Calculated properties

| Formula | Space group | System | Functional | Remark | Isotropic ²⁹Si hyperfine parameter A_iso [MHz] | ²⁹Si anisotropic hyperfine parameter b (with A∥ = a + 2b) [MHz] |
|---|---|---|---|---|---|---|
| 4H-SiC | P63mc | Si on C's site next to a vacancy of C, 4H polytype, charge +1, spin 1/2, on the quasi-cubic site of C and the quasi-cubic site of C, about C1 symmetry, nucleus: Si with 3 C at 1.85 to 1.89 Å, 3.2 Å from the atom with the most spin | DD-PBE0 on HSE06 geometries | the isotropic part lacks core polarization | -81.9 | -17.7 |
| Si-I | - | H–Pd complex (H_{i}–Pd_{Si}), charge 0, spin 1/2, about C1 symmetry, nucleus: Si with 4 Si at 2.35 to 2.36 Å, 3.85 Å from the atom with the most spin | r²SCAN on HSE06 geometries | the isotropic part lacks core polarization | -22.6 | -3.76 |
| beta-Si3N4 | P6_3/m | native N interstitial (N_{i}), charge 0, spin 1/2, about Cs symmetry, nucleus: Si with 4 N at 1.68 to 1.71 Å, 1.68 Å from the atom with the most spin | r²SCAN on HSE06 geometries | the isotropic part lacks core polarization | 18.5 | -1.16 |
| α-quartz SiO2 | P3_221 | S replacing O (S_{O}), charge +1, spin 1/2, about C1 symmetry, nucleus: Si with 3 O at 1.58 to 1.59 Å and 1 S at 2.17 Å, 2.17 Å from the atom with the most spin, mean of 2 alike | DFT-HSE06 | the isotropic part lacks core polarization | 20.3 | 0.49 |